1. CaPd2Sn, (100) surface slab, ca. 8 Å thick, in the ordered crystal's own setting: r2SCAN E_vac − E_F 3.4 eV
2. CuZnBi, nanosheet: r2SCAN+SOC E_vac − E_F 4.0 eV
3. ordered Sb2S0.5Te2.5, As substitutional on Te (site 3 of 3) in a sheet, on 1 of 10 sublattice sites: GAM (remark: doubtful) E_vac − E_F 4.9 eV
4. ordered LaGa0.5Al2.5 (space group #38), (010)-oriented surface, 16.5 Å thick layer: r2SCAN E_vac − E_F 3.5 eV
5. Mn2FeCo (space group I4/mmm), (100) surface, 3.4 Å film: PBEsol E_vac − E_F 4.2 eV
6. Ti6CSb2 (space group #225), (111)-oriented surface, 14.3 Å thick layer: LDA E_vac − E_F 3.8 eV
7. Au3AgIn5 (space group I-4m2), (100) surface, 6.9 Å film: HSE06 E_vac − E_F 4.2 eV
8. ZrPd2Cu (space group Pmmn), (100) surface, 4.6 Å film: r2SCAN E_vac − E_F 4.5 eV
9. V4FeGe3 (space group #140), (100)-oriented surface, 9.4 Å thick layer: r2SCAN (remark: doubtful) E_vac − E_F 4.5 eV
10. TaNiSi (space group P-62m), (10-10) surface, 15.9 Å film: BEEF-vdW E_vac − E_F 4.1 eV
11. Sr2CeIrO6 (space group #14), (010)-oriented surface, 11.7 Å thick layer: r2SCAN E_vac − E_F 4.1 eV
12. Mg2YIn3 (space group #65), (100)-oriented surface, 6.8 Å thick layer: r2SCAN E_vac − E_F 3.7 eV
13. ZrCoSi (space group Pnma), (010) surface, 3.8 Å film: r2SCAN E_vac − E_F 4.1 eV
14. Ru4Co, (0001) surface slab, film thickness ~11 Å, {111}-oriented with respect to the parent cubic axes, Cu in place of the outermost Ru: LDA (remark: doubtful) E_vac − E_F 5.1 eV
15. Au2AgZn (space group #166), (10-10)-oriented surface, 8.4 Å thick layer: SG4 (remark: doubtful: the cells may differ in a second way, such as a distortion that only some of them made, so their differences needn't come from the stated change) E_vac − E_F 4.5 eV
16. SnSi3CGe3 (space group #38), (010)-oriented surface, 20.6 Å thick layer: PBEsol E_vac − E_F 4.6 eV
17. WRuO4 (space group #65), (100)-oriented surface, 13.5 Å thick layer: rev-vdW-DF2 E_vac − E_F 5.9 eV
18. RhPt8Al2 (space group C2/m), (001) surface, 5.9 Å film: r2SCAN E_vac − E_F 4.8 eV
19. Mn2Rh3Ge, (010) film, about 13 Å thick (on the ordered crystal's own axes), with Re for the outermost Mn: r2SCAN (remark: doubtful) E_vac − E_F 4.9 eV
20. Y2ZrN3 (space group #164), (10-10)-oriented surface, 8.7 Å thick layer: vdW-DF3-opt2 E_vac − E_F 3.6 eV
21. AgAuCuSn, (010) surface slab, around 9 Å in thickness, indices relative to the ordered structure's axes, outermost Ag exchanged for Pd: PBEsol E_vac − E_F 4.7 eV
22. Ni3AuSb8 (space group #148), (0001)-oriented surface, 10.9 Å thick layer: HSE06 E_vac − E_F 4.5 eV
23. WSnS4 (space group #59), nanosheet, N = 4 layers: r2SCAN+rVV10 E_vac − E_F 6.1 eV
24. ScZr4In (space group Cmmm), (010) surface, 14.1 Å film: HSE06 E_vac − E_F 3.8 eV
25. Ti3Sn, (110) surface slab, thickness of about 10 Å, with substitution of the outermost Sn by Si: r2SCAN (remark: doubtful) E_vac − E_F 4.5 eV
26. Y6GaAs2 (space group #189), (10-10)-oriented surface, 13.6 Å thick layer: HISS E_vac − E_F 2.9 eV
27. La6NSe3S2 (space group C2/m), (010) surface, 6.1 Å film: HSE06 E_vac − E_F 2.7 eV
28. ordered CdS0.75Se0.25 (space group #12), (010)-oriented surface, 5.8 Å thick layer: LDA E_vac − E_F 5.2 eV
29. La3Pt2Ge4 (space group C2/m), (010) surface, 8.7 Å film: HSE12s E_vac − E_F 3.7 eV
30. Mg3RhPt2 (space group #164), (10-10)-oriented surface, 11.4 Å thick layer: optPBE-vdW E_vac − E_F 4.3 eV
31. Sr2PtZn (space group #38), (010)-oriented surface, 8.9 Å thick layer: r2SCAN E_vac − E_F 2.9 eV
32. UBiTe (space group P4/nmm), (100) surface, 10.9 Å film: LDA E_vac − E_F 4.1 eV